First-principles data

[r2SCAN] MgHf₂Ni₉ in P4/mmm, titanium replacing hafnium (TiHf), sublattice concentration 1/8: substitution energy = 0.1 eV
[LDA] B2 ScCo: largest spin moment on one atom = 0.005 μB